Within r2SCAN meta-GGA, Zr5Cd4PbB8 in P-6m2 is found to have a theoretical VBM–CBM gap of 0.0 eV.
Within HSE06 hybrid DFT, Zn3BeTe4 in R3m is found to have a theoretical VBM–CBM gap of 2.7 eV.
Within r²SCAN+rVV10, MgZnGa2Al2Te2Se6 in P2 is found to have a theoretical VBM–CBM gap of 2.0 eV.
orthorhombic GdBS3 in Pna21, orthorhombic was studied in HSE06 hybrid DFT, where its theoretical VBM–CBM gap equals 3.3 eV.
In the lab, CuSbS2 (Pnma) shows an optical gap of 1.5 eV (surface oxidised to antimony oxide, optical measurements). chalcostibite CuSbS2 was studied in HSE06 hybrid DFT, where its theoretical VBM–CBM gap equals 1.6 eV.
Within HSE06 hybrid DFT, orthorhombic thallium silver cadmium sulfide (TlAgCd2S4) in Pmn21, orthorhombic is found to have a theoretical VBM–CBM gap of 1.3 eV.
Within r2SCAN meta-GGA, tetragonal scandium platinum antimonide (Sc4Pt3Sb4) in P-4m2, tetragonal is found to have a theoretical VBM–CBM gap of 0.0 eV.
Within HSE06 hybrid DFT, orthorhombic Rb2Ba3RhTa3O13 in Cmcm, orthorhombic is found to have a theoretical VBM–CBM gap of 2.6 eV.
rhombohedral silver tantalum oxide (AgTaO3) in R-3c, rhombohedral was studied in TASK, where its theoretical VBM–CBM gap equals 2.8 eV.
Within r2SCAN meta-GGA, orthorhombic hafnium ruthenium tantalum oxide (HfRu2Ta3O12) in Cmm2, orthorhombic is found to have a theoretical VBM–CBM gap of 0.0 eV.
Within r²SCAN+rVV10, cubic cerium silicide (Ce4Si3) in I-43d, cubic is found to have a theoretical VBM–CBM gap of 0.0 eV.
monoclinic barium strontium molybdenum oxide (Ba2SrMoO6) in P21/c, monoclinic was studied in HSE06 hybrid DFT, where its theoretical VBM–CBM gap equals 3.6 eV.